r²SCAN+SOC run on Mg3PtAu2 (P4/mmm), (101) surface, 9.1 Å film (remark: doubtful: it includes the strain energy of another functional's geometry) finished: surface energy = 1.29 J/m2
DFT-r2SCAN run on Ca2LaSbO6 (P21/c), (001) surface, 12.3 Å film (remark: doubtful: the cells may differ in a second way, such as a distortion that only some of them made, so their differences needn't come from the stated change) finished: ionization energy = 4.44 eV
OFR2 run on cubic TiNb3Al12 (Im-3m) finished: theoretical band gap = 0.00 eV
r²SCAN+SOC run on tetragonal Nb3Au2 (I4/mmm), platinum dopant on a niobium site (next to 2 Au and 12 Nb), 1 out of 15 finished: substitution energy = 0.02 eV
DFT-PBEsol run on monoclinic ordered Mg0.5Cd0.5Te0.5S0.5 (Cm) finished: mean electron effective mass = 0.15 m_e
DFT-PBEsol run on rhombohedral Ag2Pt3Cu3 (R-3m) finished: volume = 14.2 Å³/atom
PET-OMat-S+D3(BJ) (machine-learned potential) run on In6N4PAs (P3m1), neutral As-on-In antisite (site 5 of 6), 36-atom cell, from the pure elements finished: formation energy = 1.93 eV
MS2 run on Pb4S3Se (P21/m) (remark: doubtful) finished: mean electron effective mass = 0.15 m_e
SCAN+rVV10 run on monoclinic Ga5BAs6 (Pm) finished: theoretical band gap = 0.50 eV
DFT-HSE06 run on cubic Ti6PdAu (Pm-3), indium dopant on a palladium site, 1 out of 4 finished: density of states within about 0.4 eV of the Fermi level = 0.695 states/eV per atom
DFT-PBEsol run on Sr9CaSi6 (C2/m), Ba substituting for Sr (4-fold site), 1 in 18 finished: substitution energy = 0.23 eV
rev-vdW-DF2 run on W4Se5Te3 (P3m1), P substituting for Se (site 3 of 5), 6.67% P (remark: doubtful) finished: net spin moment of the cell = 0.441 μB, largest spin moment on one atom = 0.065 μB
SG4 run on (100)-oriented tetragonal HfTi2Ga2 surface (P4/mbm), 14.4-Å-thick slab finished: density of states within about 0.2 eV of the Fermi level = 1.167 states/eV per atom
DFT-r2SCAN run on rhombohedral Ni5Sn (R32) finished: lattice constant a = 4.426 Å, lattice constant c = 12.66 Å
DFT-HSE06 run on beta-MoB2 (R-3m), zinc dopant on a molybdenum site, 1 out of 8 finished: substitution energy = 2.95 eV
DFT-HSE06 run on triclinic ordered Hf0.25Zr0.75Se2 (P1) (remark: doubtful: it includes the strain energy of another functional's geometry) finished: energy of mixing from ZrSe2 and HfSe2 in the Pca21 structure = -0.033 meV/atom
DFT-PBEsol run on (100)-oriented tetragonal CaAgCuSi2 surface (I-4m2), 8.2-Å-thick slab finished: work function = 4.03 eV
rVV10 run on 4H-NbSe2, silicon dopant on a selenium site (site 4 of 4), doped with 12.5% silicon finished: density of states within about 0.4 eV of the Fermi level = 0.672 states/eV per atom
DFT-PBEsol run on Cs2ReFBr5 (I4mm), (100) surface, 11.2 Å film (remark: not the ground state) finished: theoretical band gap = 0.56 eV
rVV10 run on monoclinic NbVSe4 (C2/m) finished: density of states within about 0.4 eV of the Fermi level = 0.428 states/eV per atom, spin polarisation near the Fermi level = -23.81 %, largest spin moment on one atom = 1.152 μB, energy of mixing from NbSe2 and VSe2 in the P63/mmc structure = 5.128 meV/atom
PET-OMat-S (machine-learned potential) run on monoclinic NiAgCu3 (Cm) finished: volume = 12.8 Å³/atom
DFT-r2SCAN run on CrP2 (C2/m) finished: shortest distance between two atoms = 2.176 Å
DFT-PBEsol run on (10-10)-oriented hexagonal Zr3In surface (P6_3/mmc), 10.8-Å-thick slab finished: surface energy = 1.83 J/m2
r²SCAN+rVV10 run on monoclinic Mo2Mn2VCo (C2/m) finished: density of states within about 0.4 eV of the Fermi level = 1.119 states/eV per atom, energy of mixing from Mo2Mn3Co and Mo2V3Co in the R-3m structure = -44.48 meV/atom